[GGA-PBEsol] VB3 in R-3m, No. 166: frequency of the lowest Γ-point optical mode (negative values denote imaginary frequencies) = 309.5 cm-1
[HSE] BaCdPb in P63/mmc, No. 194: frequency of the lowest Γ-point optical mode (negative values denote imaginary frequencies) = -28.80 cm-1
[PET-OMat-S (machine-learned potential)] In2Al3P4Sb in R3m, No. 160, (11-20) in-plane biaxial strain of +2%, no out-of-plane cell relaxation: frequency of the lowest Γ-point optical mode (negative values denote imaginary frequencies) = 41.51 cm-1
[GGA-PBEsol] SnCd3Te4 in I-42m, No. 121: frequency of the lowest Γ-point optical mode (negative values denote imaginary frequencies) = 24.19 cm-1, relative permittivity εr (electronic contribution, averaged over directions) = 9.761, long-wavelength index of refraction (isotropic average) = 3.124
[SevenNet-l3i5 (machine-learned potential)] TiMo5 in Cmmm, No. 65: frequency of the lowest Γ-point optical mode (negative values denote imaginary frequencies) = 110.4 cm-1
[SevenNet-l3i5 (machine-learned potential)] Ti4ZrN4 in I4/m, No. 87: frequency of the lowest Γ-point optical mode (negative values denote imaginary frequencies) = 179.9 cm-1
[GGA-PBEsol] Ti3Ru in Pm-3n, No. 223: frequency of the lowest Γ-point optical mode (negative values denote imaginary frequencies) = 76.88 cm-1
[MACE-MPA-0+D3(BJ) (machine-learned potential)] SiH3I in Cmc21, at 4 GPa: frequency of the lowest Γ-point optical mode (negative values denote imaginary frequencies) = 42.79 cm-1
[r²SCAN] Ba2ScBiO6 in R-3, -1% biaxial strain in the (0001) plane (remark: doubtful): frequency of the lowest Γ-point optical mode (negative values denote imaginary frequencies) = -32.31 cm-1
[GFN1-xTB (tight binding)] Al2Ga2SbAs3 in Pmm2, No. 25, (001) in-plane biaxial strain of +1.5%, no out-of-plane cell relaxation: frequency of the lowest Γ-point optical mode (negative values denote imaginary frequencies) = 26.91 cm-1
[GAM] PbSnSSe in P2/m, No. 10: frequency of the lowest Γ-point optical mode (negative values denote imaginary frequencies) = -101.5 cm-1
[PET-OMat-S (machine-learned potential)] VMoSi2C4 in P3m1, No. 156: frequency of the lowest Γ-point optical mode (negative values denote imaginary frequencies) = 101.1 cm-1
[GGA-PBEsol] YbNi2Si2 in I4/mmm, No. 139: frequency of the lowest Γ-point optical mode (negative values denote imaginary frequencies) = 132.1 cm-1
[r²SCAN] YBi3O4Se2 in Amm2, No. 38, under biaxial strain of -1% in the (001) plane: frequency of the lowest Γ-point optical mode (negative values denote imaginary frequencies) = 62.24 cm-1, relative permittivity εr (electronic contribution, averaged over directions) = 8.944, long-wavelength index of refraction (isotropic average) = 2.991
[r²SCAN+D3(BJ)-ATM] SrCO3 in R3m, -1% uniaxial strain along [1-100]: frequency of the lowest Γ-point optical mode (negative values denote imaginary frequencies) = 152.4 cm-1, relative permittivity εr (electronic contribution, averaged over directions) = 2.736, long-wavelength index of refraction (isotropic average) = 1.654; vs measured: unstrained SrCO3 (aragonite type, Pnma): refractive index 1.62 (average over the principal directions)
[rVV10] W3SSe5 in P3m1, No. 156: frequency of the lowest Γ-point optical mode (negative values denote imaginary frequencies) = 14.29 cm-1